When LaNb6Sn6 (Immm) is calculated with r2SCAN, the plasma frequency ω$_{p}$ is 2.31 eV, the root mean square (RMS) electron velocity on the Fermi surface is 3.77 ×10⁵ m/s, the ρλ is 37.1 ×10⁻¹⁶ Ω m², the lowest Drude plasma frequency is 2.07 eV, the plasma frequency along the direction where it is highest is 2.43 eV and the ρλ along the most favorable axis is 35.1 ×10⁻¹⁶ Ω m². When K$_{3}$ScSb$_{2}$S$_{6}$ (C2/m, #12) is calculated with HSE06, the theoretical band gap is 2.09 eV. When CsCaSmCl6 (P-31c) is calculated with HSE06 (remark: 4f levels left out), the theoretical smallest direct band-gap energy E$_{g}$,dir is 6.83 eV. When LaYAs (I4/mmm, #139) is calculated with r2SCAN+rVV10, the barycentre of the filled part of the As 4s band referenced to the Fermi energy is -11.06 eV, the n(As 4p) per atom summed over filled states is 3.8 and the barycentre of the filled part of the As 4p band referenced to the Fermi energy is -3.14 eV. We ran r2SCAN on LaAgAl$_{6}$ (P4/mmm, #123) and found that its Im ε$_{inter}$ at ħω = 0.5 eV is 86, its Im ε$_{inter}$ at ħω = 0.75 eV is 44, its Im ε$_{inter}$ at ħω = 1 eV is 34, its Im ε$_{inter}$ at ħω = 1.25 eV is 30, its Im ε$_{inter}$ at ħω = 1.5 eV is 28 and its Im ε$_{inter}$ at ħω = 2 eV is 26. When MnPd$_{2}$O$_{6}$ (P-31m, #162) is calculated with r2SCAN+rVV10, the modulus of rigidity is 51.2 GPa, the Young's modulus (Y) is 127 GPa, the Poisson's ratio σ is 0.24, the theoretical density is 6.13 g cm⁻³, the hydrostatic bulk modulus is 45.7 GPa and the universal anisotropy index A^U is 9.3. We ran r2SCAN on Cu3MnSe2S2 (Cmm2) and found that its mean Mn spin moment together with the spin it induces in its surroundings is 2 μ_B. When NaCaPS$_{4}$ (P2$_{1}$/m, #11) is calculated with r2SCAN + SOC, the valence-band spin splitting is 0.00 meV, the spin-splitting parameter α of the valence band is 0.00 eV Å, the conduction-band spin splitting Δ$_{c}$ is 0.00 meV and the coefficient α of the linear-in-k spin splitting in the conduction band is 0.00 eV Å. We ran HSE06 on PdInTiTe$_{3}$ (P2$_{1}$/m, #11) and found that its theoretical band gap is 0.00 eV. We ran r2SCAN+rVV10 on SbNSe (P2$_{1}$/c, #14) and found that its average Sb Bader charge is 0.65 e, its average N Bader charge is -0.01 e and its average Se Bader charge is -0.64 e. When Zn3(AsO4)2 (P21/c) is calculated with r2SCAN shifted to the HSE06 gap, the n at 589 nm along the indicatrix axis 43° from the crystallographic c axis is 1.74, the b-axis refractive index at 589 nm is 1.76 and the n(589 nm) at 13° from the a axis is 1.78. When Y$_{5}$Cu$_{2}$Au (I4/mcm, #140) is calculated with r2SCAN, the copper electric field gradient (V$_{zz}$) is 5.50 ×10²¹ V/m², the EFG asymmetry (Cu) is 0.88, the absolute value of the nuclear quadrupole coupling constant of copper is 29.2 MHz and the highest ν$_{NQR}$(Cu) is 16.4 MHz.